First-principles data

At the r²SCAN+rVV10 level, Al6 cluster adsorbed on the bare theta-TaN(0001) surface with Ta termination (lowest-lying isomer found, unreacted with the support) (remark: this method missed its lab check; the program warned about an electronic state; the slab's magnetism may be an artefact) shows an Eb = [n E_adatom/slab − E_cluster/slab − (n − 1) E_slab]/n of 0.56 eV, a formation energy per atom relative to the bulk metal of -0.99 eV, a mean adsorption energy per atom relative to free atoms (positive = exothermic) of 4.73 eV and a ΔE of fission into supported clusters of size 3 and 3 of 1.46 eV.
According to LAK + Boltzmann transport with a constant mean free path, 1T'-TaTe₂ in C2/m (r²SCAN geometry, b < c < a setting) (remark: the same calculation in r2SCAN missed its lab check; without dispersion, so weakly bound layers or chains may lie too far apart; so anisotropic that a polycrystal's value can lie far from the mean) has an ordinary Hall effect (OHE) coefficient averaged over orientations at 295 K (weak field, negative for electrons) of -6.36 ×10⁻¹⁰ m³/C.
According to HSE06-D3(BJ)//r²SCAN+rVV10, the reaction Ru(tmm)(CO)3 → Ru(tmm)(CO)2* + CO (Ru(tmm)(CO)3 = tricarbonyl(trimethylenemethane)ruthenium) at a full inhibitor layer of acetic acid (bound by AcOH + OH* → C2H3O2* + H2O; 3.9 per nm²), less one molecule per cell, on amorphous Ta2O5 with 4.7 OH per nm² (1.27 nm² cell) (remark: not checked against measurements; one patch of a glass that a learned potential made; other bonds change too; the slab has a lower form) has a reaction energy before product desorption, relative to the separated reactants of 0.25 eV and an energy of the separated products relative to the separated reactants of 0.41 eV.
According to r²SCAN, O interstitial in amorphous InGaZnO₄ (charge -1, with O bonded to Ga at 1.96 Å, Zn at 1.97 Å, Zn at 2.11 Å, In at 2.13 Å) (remark: a learned potential made the glass) has a Bader charge on that O atom of -1.16 e.
At the r²SCAN+rVV10 level, Rh(111) under a methylated silica monolayer that faces it with 4 hydroxyl groups per Si8O12 cell (low-k insulator, modelled) (remark: not checked against measurements; an idealized interface; one of the cells came out magnetic) shows a W_adh of 0.366 J/m2.
At the rev-vdW-DF2 level, the band of the O-H stretch of weakly hydrogen-bonded OH bonded to Si (2 modes per cell) at the reacting site before the step Mo(CO)6 → Mo(CO)5* + CO on hydroxylated α-cristobalite SiO₂(101) (single silanols, 4.9 OH/nm²) (simulation cell of 1.6 nm²) (remark: not checked against measurements) shows an IR band intensity per simulation cell (electric field along the surface normal) of 32 km/mol.
According to RPBE, the N-terminated (111) interface of NaCl-structure TiN with (111)-oriented FCC Al (stack given from the bottom up, maximum strain 3%, parallel close-packed rows) (remark: the same calculation in r2SCAN missed its lab check; an idealized interface) has an adhesion energy of aluminum on TiN of 3.71 J/m2.
According to HSE, a missing Si atom complexed with a B dopant on a Ge site (v_Si–B_Ge) in zinc-blende Si₀.₅Ge₀.₅ in F4̄3m (an ordered alloy, charge 0, spin 1/2, about Cs symmetry, nucleus: Ge with 4 Si at 2.40 to 2.41 Å, 3.95 Å from the atom with the most spin, mean of 2 alike) (remark: the isotropic part lacks core polarization) has an isotropic component of the germanium-73 hyperfine tensor of -11.5 MHz and a b(⁷³Ge) (hyperfine tensor with A∥ = a + 2b) of -2.12 MHz.
According to binary-encounter-Bethe (BEB) theory on Hartree-Fock orbitals with an ωB97M-V threshold, gaseous MoCl4(NEtMe) (name: tetrachloro(ethylmethylamido)molybdenum) (remark: not checked against measurements; its ionization threshold is unsure; Hartree-Fock's electronic state may differ from DFT's) has a k_ion (Maxwellian electrons, kBT = 2 eV) of 5.2e-16 m³/s, a k_ion (Maxwellian electrons, kBT = 3 eV) of 4.6e-15 m³/s, a k_ion (Maxwellian electrons, kBT = 5 eV) of 3.2e-14 m³/s and a k_ion (Maxwellian electrons, kBT = 10 eV) of 1.7e-13 m³/s.
At the rev-vdW-DF2 level, CH₂CH on (110)-oriented tetragonal MoSi₂ with a mixed Mo/Si terminating layer shows a net atoms-in-molecules (AIM) charge of the adsorbate of -1.03 e, a work function change upon adsorption at one adsorbate per 1.25 nm² of -0.08 eV and an ω_max of the adsorbate (harmonic) of 3048 1/cm.
At the HSE06 on r²SCAN+rVV10 geometries level, the 180-degree domain wall lying in (010) in ferroelectric Pca21 Zr₀.₇₅₀Ti₀.₂₅₀O₂ (tetragonal distortion of opposite sign in the two domains, polar layers at the same height, Pbca locally, 1 random configuration, cell size 168 sites) (remark: not checked against measurements) shows a domain wall formation energy (DWE) of 77 mJ/m² and a mean barrier for the wall to move one step, held flat (with oxygen crossing the cation plane) of 292 mJ/m².
According to RPBE//rev-vdW-DF2, the reaction SiIOC(CH3)(CHC(CH3)(O))* → SiOC(CH3)(CHC(CH3)(O))* + I* on Ru/Si-terminated CsCl-type RuSi(110) has a forward activation barrier from the adsorbed reactant of 0.76 eV.